Crystal, Symmetry, Theory, Result
Ta4V2Si3C3, "C2/c, monoclinic", r²SCAN, NN V–C separation 2.07 angstrom; NN Ta–C separation 2.17 angstrom; NN V–Si separation 2.54 angstrom
Sc5Pd4Ge6, Immm, r²SCAN, dNN(Ge–Ge) 2.45 angstrom; NN Pd–Ge separation 2.49 angstrom; NN Sc–Ge separation 2.74 angstrom
BiNbF10, "P-1, triclinic", r2SCAN+rVV10, NN Nb–F separation 1.81 angstrom; NN Bi–F separation 1.96 angstrom
Cs3La2YO6, C2/m, r²SCAN, NN Y–O separation 2.34 angstrom; NN La–O separation 2.47 angstrom; NN Cs–O separation 3.08 angstrom
CaMgNi4, F-43m, r²SCAN, dNN(Ni–Ni) 2.44 angstrom; NN Ca–Ni separation 2.88 angstrom; NN Mg–Ni separation 2.88 angstrom
Y6RhSb2, P-62m, r2SCAN+rVV10, NN Y–Rh separation 2.87 angstrom; NN Y–Sb separation 3.20 angstrom
Cu2AlTeSe2, "Cmc2_1, orthorhombic", r²SCAN, NN Cu–Se separation 2.38 angstrom; NN Al–Se separation 2.40 angstrom; NN Cu–Te separation 2.59 angstrom
BaRhCu2, "R-3m, rhombohedral", r²SCAN, NN Rh–Cu separation 2.50 angstrom; NN Ba–Cu separation 3.01 angstrom